Compound; Symmetry; Case; experiment; Functional; Result
yttrium copper iron oxide Y4CuFe3O12; P-1; -; -; r²SCAN+U; "mass per unit volume 5.80 g/cc; decomposition energy ΔEd (compound minus competing phases) 5 meV/atom"
cobalt oxide Co5O8; C2; -; -; r²SCAN+U; "mass per unit volume 5.45 g/cc; decomposition energy ΔEd (compound minus competing phases) 98 meV/atom"
cobalt nickel germanide CoNiGe; P6_3/mmc; -; -; r2SCAN meta-GGA; "mass per unit volume 9.07 g/cc; cohesive energy 4.55 eV per atom"
cobalt oxide CoO; P4/nmm; -; CoO (NaCl structure, Fm-3m): density = 6.438 g/cm³; r²SCAN+U+rVV10; "mass per unit volume 5.62 g/cc; decomposition energy ΔEd (compound minus competing phases) 303 meV/atom"
rubidium lutetium bromide RbLuBr4; I4_1/a; -; -; DFT (PBE); "mass per unit volume 3.86 g/cc; decomposition energy ΔEd (compound minus competing phases) 52 meV/atom; cohesive energy 3.52 eV per atom"
H1 N2 P1; P1; -; -; r2SCAN meta-GGA; "mass per unit volume 1.78 g/cc; cohesive energy 4.23 eV per atom"
Ruddlesden–Popper Sr3Co2O5Cl2; -; -; -; r2SCAN meta-GGA; "mass per unit volume 4.82 g/cc; decomposition energy ΔEd (compound minus competing phases) 51 meV/atom; cohesive energy 4.92 eV per atom"
Y3NiAl5 intermetallic; P-62m; -; -; r2SCAN meta-GGA; "mass per unit volume 4.24 g/cc; cohesive energy 4.48 eV per atom; total DOS at the Fermi energy 0.283 per eV per atom"
manganese iron cobalt silicide Mn2FeCo3Si3; Amm2; -; -; r2SCAN meta-GGA; "mass per unit volume 6.69 g/cc; decomposition energy ΔEd (compound minus competing phases) 67 meV/atom; cohesive energy 4.74 eV per atom; total DOS at the Fermi energy 0.49 per eV per atom"
ZrMn2Fe4Al6 intermetallic; Immm; -; -; r2SCAN meta-GGA; "mass per unit volume 5.35 g/cc; cohesive energy 4.37 eV per atom; total DOS at the Fermi energy 0.445 per eV per atom"
Mg4Rh3 intermetallic; I-43d; spin polarization neglected; -; DFT (PBE); "mass per unit volume 5.75 g/cc; cohesive energy 3.54 eV per atom; total DOS at the Fermi energy 0.52 per eV per atom"
beryllium scandium fluoride Be2ScF7; R-3; -; -; r2SCAN meta-GGA; "mass per unit volume 2.12 g/cc; decomposition energy ΔEd (compound minus competing phases) 10 meV/atom; cohesive energy 5.57 eV per atom"
sodium lanthanum osmium nitride NaLaOsN4; P2_1; -; -; r2SCAN meta-GGA; "mass per unit volume 5.03 g/cc; decomposition energy ΔEd (compound minus competing phases) 60 meV/atom; cohesive energy 5.12 eV per atom"
LaNbO4; I41/a; -; LaNbO4 (monoclinic, C2/c): density = 5.906 g/cm³ (powder, X-ray density, XRD unit cell); r2SCAN meta-GGA; "mass per unit volume 5.78 g/cc; decomposition energy ΔEd (compound minus competing phases) -83 meV/atom; cohesive energy 7.05 eV per atom"
Co3Ga2Sn; P-6m2; -; -; r2SCAN meta-GGA; "mass per unit volume 7.80 g/cc; decomposition energy ΔEd (compound minus competing phases) 46 meV/atom; cohesive energy 3.93 eV per atom; total DOS at the Fermi energy 0.50 per eV per atom"
half-Heusler LiAlSi; -; -; -; r2SCAN meta-GGA; "mass per unit volume 1.99 g/cc; decomposition energy ΔEd (compound minus competing phases) -102 meV/atom; cohesive energy 3.53 eV per atom"
thallium copper cobalt chloride Tl2CuCoCl6; Cmc2_1; -; -; r²SCAN+U+rVV10; "mass per unit volume 5.43 g/cc; decomposition energy ΔEd (compound minus competing phases) 24 meV/atom"
cesium thallium fluoride CsTl3F4; Pm; -; -; r2SCAN meta-GGA; "mass per unit volume 7.14 g/cc; cohesive energy 3.43 eV per atom"
radium strontium hafnium oxide RaSrHf2O6; P4_2/mcm; -; -; r2SCAN meta-GGA; "mass per unit volume 8.79 g/cc; decomposition energy ΔEd (compound minus competing phases) 24 meV/atom; cohesive energy 6.89 eV per atom"
C2 Ca1 N2 Pt1; C2/m; -; -; r2SCAN meta-GGA; "mass per unit volume 4.64 g/cc; decomposition energy ΔEd (compound minus competing phases) 230 meV/atom; cohesive energy 5.88 eV per atom"
cesium cadmium iodide CsCdI3; Pnma; -; -; r²SCAN+rVV10; "mass per unit volume 5.08 g/cc; decomposition energy ΔEd (compound minus competing phases) 27 meV/atom; cohesive energy 2.43 eV per atom"
B1 Nb1 S1; R3m; -; -; r²SCAN+rVV10; "mass per unit volume 5.38 g/cc; decomposition energy ΔEd (compound minus competing phases) -43 meV/atom; cohesive energy 6.46 eV per atom; total DOS at the Fermi energy 0.10 per eV per atom"
ScGa3 intermetallic; P6_3/mmc; -; -; r2SCAN meta-GGA; "mass per unit volume 6.16 g/cc; decomposition energy ΔEd (compound minus competing phases) 48 meV/atom; cohesive energy 3.60 eV per atom; total DOS at the Fermi energy 0.31 per eV per atom"
Li3Pd intermetallic; Fm-3m; -; -; r2SCAN meta-GGA; "mass per unit volume 3.65 g/cc; decomposition energy ΔEd (compound minus competing phases) 4 meV/atom; cohesive energy 2.47 eV per atom; total DOS at the Fermi energy 0.25 per eV per atom"
ruthenium technetium iodide RuTcI6; P-31m; -; -; r²SCAN+rVV10; "mass per unit volume 5.85 g/cc; decomposition energy ΔEd (compound minus competing phases) -2 meV/atom; cohesive energy 2.94 eV per atom"
AuIn2; Fmm2; -; AuIn2 (Fm-3m): density = 10.3 g/cm³; r2SCAN meta-GGA; "mass per unit volume 9.35 g/cc; cohesive energy 2.92 eV per atom; total DOS at the Fermi energy 0.274 per eV per atom"
Cl1 F3 O2; Pnma; -; -; r2SCAN meta-GGA; "mass per unit volume 2.44 g/cc; decomposition energy ΔEd (compound minus competing phases) 219 meV/atom; cohesive energy 1.84 eV per atom"
cesium gold telluride Cs3AuTe; R-3; -; -; DFT (PBE); "mass per unit volume 3.71 g/cc; decomposition energy ΔEd (compound minus competing phases) 61 meV/atom; cohesive energy 2.21 eV per atom"
Br5 Si2; P-1; -; -; r²SCAN+D4; mass per unit volume 3.13 g/cc
IrAsSe; P213; -; IrAsSe (pyrite-type derivative): density = 10.97 g/cm³ (298 K, X-ray density); DFT (PBE); "mass per unit volume 10.58 g/cc; decomposition energy ΔEd (compound minus competing phases) -102 meV/atom; cohesive energy 4.81 eV per atom"
H1 Mn1 O2; P1; -; H1 Mn1 O2 (monoclinic, P21/c): density = 4.3 g/cm³ (298 K); r²SCAN+U; mass per unit volume 4.25 g/cc
F1 Hg7 Ni1 O1; C2/m; -; -; r2SCAN meta-GGA; "mass per unit volume 12.01 g/cc; decomposition energy ΔEd (compound minus competing phases) 67 meV/atom; cohesive energy 1.60 eV per atom; total DOS at the Fermi energy 0.25 per eV per atom"